First-principles data

BLYP gives C15 LaRu2 in Fd-3m a DOS within ~0.4 eV of EF of 1.420 states/eV per atom.
r2SCAN gives an isolated sheet of InSbSe3 a DOS within ~0.4 eV of EF of 0.175 states/eV per atom.
TPSS predicts that trigonal Mo3N4W in P-3m1 has a DOS within ~0.4 eV of EF of 0.413 states/eV per atom.
r2SCAN gives the I_Te defect (site 2 of 6) in rhombohedral InSb3Te6 in R3m (1 in every 24 substituted) (remark: doubtful) a DOS within ~0.4 eV of EF of 0.175 states/eV per atom.
r2SCAN predicts that orthorhombic C3Ge4Si7 in Imm2 has a DOS within ~0.4 eV of EF of 0.085 states/eV per atom.
vdW-DF-cx gives a neutral Be-on-Cr antisite in Be2Cr in P63/mmc (36-atom cell) (remark: doubtful) a DOS within ~0.4 eV of EF of 0.400 states/eV per atom.
PBEsol predicts that hexagonal Au4KNa in P6_3mc has a DOS within ~0.4 eV of EF of 0.241 states/eV per atom.
PBE predicts that orthorhombic PdPtSn8 in C222 has a DOS within ~0.4 eV of EF of 0.399 states/eV per atom and a mixing energy relative to PtSn4 and PdSn4 in the Ccce structure of 1.107 meV atom⁻¹.
r2SCAN predicts that hexagonal Nb6Sn6Y in P6/mmm has a DOS within ~0.4 eV of EF of 0.375 states/eV per atom.
PBEsol predicts that Sn substituting for Al (4-fold site) in InAl3C3 in P-6m2 (8.33% Sn) has a DOS within ~0.4 eV of EF of 0.220 states/eV per atom.
PBE predicts that In2AlPSb2 in P3m1 has a DOS within ~0.4 eV of EF of 0.073 states/eV per atom.
TPSS predicts that the neutral V_Ta defect in trigonal NNbTa in P31m (27-atom simulation cell) has a DOS within ~0.4 eV of EF of 0.386 states/eV per atom.
vdW-DF-cx gives the neutral V_C defect in AlCNb2 MAX phase in P6_3/mmc (32-atom simulation cell) a DOS within ~0.4 eV of EF of 0.442 states/eV per atom.
r2SCAN predicts that the Hf_W defect in orthorhombic CNNbW in Pmm2 (at a (010) biaxial strain of -4.5% (ordered structure's axes), site fraction 1/8) has a DOS within ~0.4 eV of EF of 0.184 states/eV per atom.
PBEsol predicts that the O_N defect (next to 1 Hf and 5 Ti) in orthorhombic HfN2Ti3 in Amm2 (1 in every 8 substituted) has a DOS within ~0.4 eV of EF of 0.498 states/eV per atom.
BLYP gives Fe3Co2Pt in P2/m a DOS within ~0.4 eV of EF of 1.020 states/eV per atom, an electron spin polarization in an energy window around EF of -63.09 % and a largest atomic spin magnetic moment of 2.770 μB.
PW91 predicts that the neutral V_Ge defect in tetragonal C3GeSi4 in P-4m2 (32-atom simulation cell) has a DOS within ~0.4 eV of EF of 0.146 states/eV per atom.
PBEsol predicts that a neutral As vacancy (site 5 of 6) in Zr2As3P in Pm (24-atom cell) has a DOS within ~0.4 eV of EF of 0.314 states/eV per atom.
PBEsol gives the Mn_Fe defect (6-fold site) in cubic Fe3O4 (1 in every 12 substituted) a DOS within ~0.4 eV of EF of 0.550 states/eV per atom, an electron spin polarization in an energy window around EF of -49.61 %, a total magnetization of the cell of 13.26 μB and a largest atomic spin magnetic moment of 3.397 μB.
r2SCAN predicts that the Hf_Ta defect in orthorhombic Al2TaTi in Cmmm (1 in every 9 substituted) has a DOS within ~0.4 eV of EF of 0.569 states/eV per atom.
r2SCAN gives the neutral H_i defect in trigonal C3Ta2Zr in P-3m1 (36-atom simulation cell) a DOS within ~0.4 eV of EF of 0.264 states/eV per atom.
GFN1-xTB (tight binding) gives hexagonal MoS4Zr in P-6m2 ((0001) biaxial strain, ε∥ = -1.6%) a DOS within ~0.4 eV of EF of 0.199 states/eV per atom.
PBE predicts that the Zn_Al defect in cubic Al2FeIr in Fm-3m (25% Zn-doped) has a DOS within ~0.4 eV of EF of 0.791 states/eV per atom, an electron spin polarization in an energy window around EF of -67.20 %, a total magnetization of the cell of 1.953 μB and a largest atomic spin magnetic moment of 0.990 μB.
LDA gives Bi substituting for W (site 3 of 3) in TaW3S8 in Pmm2 (1 in 6) a DOS within ~0.4 eV of EF of 0.373 states/eV per atom.